We ran HSE06 on r²SCAN geometries on an O atom (bonded to 1 In and 2 Zn; 3.42 Å from the defect) at interstitial H (charge -1; as a hydroxyl; nearest metals In at 2.4 Å, In at 2.6 Å, Zn at 2.6 Å, Zn at 2.8 Å and Ga at 2.9 Å) in non-crystalline InGaZnO4 formed by cooling at 270 kelvin per picosecond (remark: such values missed their lab check; a learned potential made the glass; it may ionize in a larger cell; metals trap two of the electrons, and in HSE06 such forms are almost never as stable as charge +1; includes a lasting rearrangement of the glass) and found that its quadrupole coupling C_Q of ¹⁷O is 2.64 MHz.
We ran r²SCAN+rVV10 on the etch step *Al + *OH + HCl(g) + H2O(g) → *Al-Cl + H2O(g) + H2O(g) (HCl turning OH into H2O, with H2O as the proton's relay) on AlN(10-10) surface with one OH on every surface Al atom and one H on every surface N atom (0.93 nm² cell) (remark: the saddle covers only a later part of the step; the surface is metastable, as it has a lower form) and found that its Al-Cl distance at the transition state (a bond that the reaction forms) is 2.28 Å, its O-H distance at the transition state (a bond that the reaction forms, shorter of two) is 0.96 Å, its O-H distance at the transition state (a bond that the reaction forms, longer of two) is 0.97 Å, its Cl-H distance at the transition state (a bond that the reaction breaks) is 3.99 Å, its O-H distance at the transition state (a bond that the reaction breaks) is 2.05 Å and its O-Al distance at the transition state (a bond that the reaction breaks) is 2.53 Å.
When the La-Zr pair (La_Hf–Zr_Hf) in m-hafnia (charge -1, atom: O with 1 Zr at 1.97 Å, 1 Hf at 2.07 Å and 1 La at 2.26 Å, 2.0 Å from the defect) is calculated with HSE06 ΔSCF on r²SCAN geometries (remark: such values missed their lab check), the core-level O 1s binding-energy shift (relative to the same site in the perfect crystal) is -0.61 eV and the core-level O 1s binding-energy shift (relative to the mean over O's sites in the perfect crystal) is -0.87 eV.
We ran LAK on r²SCAN geometries on a Ga atom (bonded to 5 O at 1.83 to 2.09 Å) in a-InGaZnO (In:Ga:Zn = 2:1:2) (defect-free, quenched sample 7) (remark: such values missed their lab check; a learned potential made the glass) and found that its quadrupole coupling C_Q of ⁷¹Ga is -18.8 MHz.